Calculated properties

CH₃NH₂* on Si-terminated TiSi₂(021) (C49 phase, cell with a < c < b)
functional: detailed balance with unit sticking on r2SCAN+rVV10//rev-vdW-DF2
remark: the same calculation in rev-vdW-DF2 missed its lab check on binding energies
log10 of the desorption rate constant in s⁻¹ (200 °C): 5.4
log10 of the desorption rate constant in s⁻¹ (300 °C): 7.3
log10 of the desorption rate constant in s⁻¹ (400 °C): 8.5

NO/IrAl(110), Al/Ir-terminated surface, surface cell area 1.02 nm²
functional: rev-vdW-DF2
remark: not checked against measurements; lies above a mixture of thinner and denser layers in rev-vdW-DF2
mean adsorption energy per adsorbate (negative if bound) (8.8 per nm²): -1.60 eV

an extra Ga atom in amorphous sp²-bonded BN, charge +1, mean over cells
functional: r2SCAN
remark: not checked against measurements; the glass is a bond-switching model; may be too low, as a lower state was found
barrier to migrate 10 Å from its lowest site: 3.11 eV

the aqueous reaction CH3C(O)OOH + H14F2Si10 (SMILES F[Si]1(F)[SiH]2[SiH2][SiH]3[SiH2][SiH]([SiH2]2)[SiH2][SiH]1[SiH2]3) → CH3COOH + H14F2OSi10 (SMILES F[Si]1(F)O[SiH]2[SiH2][SiH]3[SiH2][SiH]([SiH2]2)[SiH2][SiH]1[SiH2]3), undissociated molecules at 1 mol/L in pure water, no explicit solvent
functional: ωB97M-V/C-PCM//B3LYP-D4
remark: checked against only a few measurements
Gibbs energy of reaction at 25 °C: -522.6 kJ/mol

reaction Ru(PhEt)(chd)* → Ru(chd)* + PhEt* on Ru(0001) precovered with 5.0 O per nm², 1.59 nm² cell, PhEt: ethylbenzene, chd: 1,3-cyclohexadiene
functional: harmonic transition-state theory on rev-vdW-DF2
remark: this method missed its lab check on clean surfaces' barriers; any barrier to entering the layer is left out; DFT didn't follow the whole path; the saddle is mainly another motion than the bond's breaking; may be too fast, as any rise to the separated fragments isn't counted
log10 of the reaction probability per collision from the gas (300 °C, if the layer doesn't block it): 0.0

[Ga(C₂H₇O₇P₂)(H₂O)₄]²⁺(aq) ⇌ [Ga(C₂H₆O₇P₂)(H₂O)₄]⁺(aq) + H⁺(aq), ligand, in any protonation state: 1-hydroxyethane-1,1-diphosphonate
functional: PBE0-D3(BJ)/SMD//B3LYP-D4 with 12 explicit outer waters
remark: the same calculation in ωB97M-V/SMD missed its lab check; the method's mean absolute error on like measurements is 2.2 log units
pKa at 25 °C: -2.3

OH-terminated amorphous TiO₂ (4.1 OH nm⁻²), inhibitor layer of butylphosphonic acid (bound by BuPO3H2 + OH* → PC4H10O3* + H2O), 1.46 nm² supercell
functional: optB88-vdW//r2SCAN+rVV10
remark: r2SCAN+rVV10 missed its lab check on layers' densities and losses; one patch of a glass that a learned potential made
reaction energy per added molecule (from 0 to 0.7 per nm²): -1.51 eV
reaction energy per added molecule (from 0.7 to 1.4 per nm²): -1.34 eV
reaction energy per added molecule (from 1.4 to 2 per nm²): -1.20 eV
reaction energy per added molecule (from 2 to 2.7 per nm²): -1.71 eV
reaction energy per added molecule (from 2.7 to 3.4 per nm²): -1.23 eV
reaction energy per added molecule (from 3.4 to 4.1 per nm²): -0.12 eV

cubic RuSi (Pm3̄m, cubic), [100] tensile deformation with full transverse and shear relaxation
functional: r2SCAN
stiffness of the softest long-wavelength acoustic wave (at 7.5% tensile strain): 41.6 GPa